## Al3GaRh4 (P4/mmm), gold incorporated on the rhodium sublattice (Au_Rh), 1/16 substitution
r2SCAN results
substitution energy: 2.43 eV

## Mn3Co2 (C2/m), (110) surface, 8.8 Å film
PBEsol results
remark: doubtful
E_vac − E_F: 4.44 eV

## RuKO3 (R-3m), (10-11) facet, t_film = 13.4 Å
r2SCAN results
E_surf: 0.47 J/m²

## Zn2HgCdSe4 (Pm)
PET-MAD-S 1.6 (machine-learned potential) results
cell volume per atom: 25.9 Å³/atom

## Ag4Au4Pd (I4/mmm)
PET-MAD-S 1.6 (machine-learned potential) results
c44: 42.25 GPa
Poisson's ratio (Hill): 0.376
v_L (polycrystal): 3.239 km/s
isotropic aggregate V_S: 1.443 km/s
θ_D from elastic constants: 187.4 K

## PbSn6GeSi4 (C222)
r2SCAN+rVV10 results
ΔH_f: 0.17 eV atom⁻¹

## TlI3 (Pnma), (001) facet, t_film = 4.8 Å
HSE06 results
computed E_g^dir: 2.886 eV

## Mo4GaSe8 (F-43m), Zn substituting for Ga, 1 in 4
r2SCAN+rVV10 results
electronic density of states near the Fermi level (within about 0.4 eV): 0.409 states/eV per atom
near-E_F spin polarization: -36.32 %
cell spin magnetic moment: 4.961 μ_B
max. atomic spin moment m_s: 0.279 μ_B